Computed values

Compound; Space group; Case; Functional; Result
InGa2Al3Sb6; Pm; -; MACE-MPA-0 (machine-learned potential); wavenumber of the lowest-lying optical phonon at the Brillouin zone centre (negative if imaginary) 40.18 1/cm
C1 Ge2 Si2 Sn1; P3m1; -; LDA; wavenumber of the lowest-lying optical phonon at the Brillouin zone centre (negative if imaginary) 70.12 1/cm
Cl3 Lu1; P63/m; -; PBEsol; "wavenumber of the lowest-lying optical phonon at the Brillouin zone centre (negative if imaginary) 42.22 1/cm; orientationally averaged electronic relative permittivity εr,∞ 3.806; polarization-averaged long-wavelength refractive index 1.951; birefringence (ne − no) 0.138"
AlGa2P3; I-4m2; +2% biaxial strain in the (001) plane; PBEsol; "wavenumber of the lowest-lying optical phonon at the Brillouin zone centre (negative if imaginary) 99.07 1/cm; orientationally averaged electronic relative permittivity εr,∞ 9.988; polarization-averaged long-wavelength refractive index 3.160"
GaTe; -; sheet; r2SCAN; wavenumber of the lowest-lying optical phonon at the Brillouin zone centre (negative if imaginary) 46.72 1/cm
Si4 Ta1 Ti3; Pmmm; -; PET-MAD-S 1.6 (machine-learned potential); wavenumber of the lowest-lying optical phonon at the Brillouin zone centre (negative if imaginary) 40.45 1/cm
3R-MoS2; R3m; shear strain of +0.75% between the [0001] and [11-20] directions; PBE+D3(BJ); wavenumber of the lowest-lying optical phonon at the Brillouin zone centre (negative if imaginary) 285.6 1/cm
Ge1 Si2; C2/m; [100] axis strained uniaxially by +3.6%; Tersoff (force field); wavenumber of the lowest-lying optical phonon at the Brillouin zone centre (negative if imaginary) 152.3 1/cm